DFT results

Formula; Symmetry; System; Functional; Remark; Result; experiment
ordered Ba₀.₇₅Sr₀.₂₅ZrO₃; P4₂/nmc, no. 137; -; r2SCAN; -; average volume per atom 15 Å3/atom; -
LiAu₂; R3̄m, no. 166; -; r2SCAN; -; net spin moment 0.0 μB per atom; -
Bi2O2Te; I4/mmm; gap: HSE06; Meep, on r²SCAN with the gap of HSE06; -; "mask's best-focus shift between two pitches 10.8 nm; image contrast of the mask's dense lines 93.3 %"; -
Ba₆SrBi₃F₈; P4/mmm, no. 123; -; r²SCAN+rVV10, from the optical spectrum; -; free-carrier plasma frequency ω_p 3.57 eV; -
ZnGa2GeAs4; I-4; -; r²SCAN+rVV10; -; enthalpy of formation -0.3 eV/atom; -
CdScInO₄; Pnma, no. 62; -; an independent-particle absorption spectrum (r²SCAN, shifted to HSE06's gap); 0.59 eV above the gap; absorption onset (α = 1 μm⁻¹) 3.67 eV; -
TiNbRu₂; P4/mmm, no. 123; -; r2SCAN; -; net spin moment 0.0 μB per atom; -
YBeSi(101̄2) surface; P6₃/mmc, no. 194; -; PBEsol; -; surface formation energy 1.9 J/m²; -
La2GeI2; R-3m; temperature: 300; r²SCAN+D4; -; κ_L along c at 300 K (r2SCAN-BTE) 0.63 W/(m·K); -
KCaMoReO₈; P2/c, no. 13; temperature: 300; HSE06; -; c-axis κ_l at T = 300 K obtained by solving the BTE at the HSE06 level 1.06 W/(m·K); -
Ca₂CdBi₂; Pm, no. 6; -; r2SCAN; -; "ρ 6.49 g cm⁻³; E_compound − E_competing phases 17 meV atom⁻¹; cohesive energy E_c 2.76 eV/atom"; -
K2CuVSe2S2; C2/c; -; r2SCAN; -; enthalpy of formation -1.1 eV/atom; -
Hf₃V; P6₃/mmc, no. 194; -; PBEsol; -; enthalpy of formation 0.2 eV/atom; -
In₂S₃; P3₁12, no. 151; -; HSE06; -; calculated direct gap E_g^dir 1.81 eV; In2S3 (β, tetragonal, spinel type, I41/amd): smallest direct gap 2.03 eV
HfVO₄; C2/m, no. 12; -; r²SCAN+U; -; bulk modulus B 152 GPa; -
Zn₃GaO₃N(101̄0) surface; P3m1, no. 156; -; r2SCAN; may be polar; surface formation energy 1.4 J/m²; -
TlH₂PO₄; P1̄, no. 2; -; r²SCAN+rVV10; -; bulk modulus B 28 GPa; -
V₂CO; R3̄m, no. 166; -; r2SCAN; -; "ρ 5.82 g cm⁻³; E_compound − E_competing phases 151 meV atom⁻¹; cohesive energy E_c 6.28 eV/atom"; -
LiBe₂AlS₄; Pc, no. 7; -; DD-r²SCANH; -; DD-r2SCANH minimum direct gap minus fundamental gap 0.09 eV; -
K₂Zn₃SnP₄; Cm, no. 8; -; HSE06; -; "calculated direct gap E_g^dir 0.83 eV; ρ 3.69 g cm⁻³; E_compound − E_competing phases 1 meV atom⁻¹"; -
Be₆GeO₈; P4̄2m, no. 111; temperature: 300; Boltzmann equation in r²SCAN; -; "κ_l,avg (300 K, phonon BTE, r2SCAN) 70.19 W/(m·K); lattice thermal conductivity along the least conductive direction at 300 K (r2SCAN) 56.2 W/(m·K); r2SCAN Boltzmann-transport lattice thermal conductivity anisotropy (highest/lowest direction) at 300 K 1.37; average relative linewidth ⟨Γ/ω⟩ at 300 K from the r2SCAN phonon Boltzmann equation 0.29 %; ratio of coherence conductivity κ_c to total lattice thermal conductivity κ_L at 300 K (BTE with the r2SCAN functional) 0.54 %"; -
BeGeN2; P-4m2; (112) surface; r2SCAN; -; surface formation energy 2.3 J/m²; -
Mg2AlSi2; P-3m1; -; r2SCAN; -; enthalpy of formation 0.2 eV/atom; -
Mg₅Al₆O₁₄; Pmma, no. 51; -; PBEsol; -; bulk modulus B 172 GPa; -